DFT results

YLuBi2O8 in C2, 1 + 1 superlattice | HSE06 | theoretical band gap 2.4 eV
MoFePt2 in P4/mmm | HISS | theoretical band gap 0.0 eV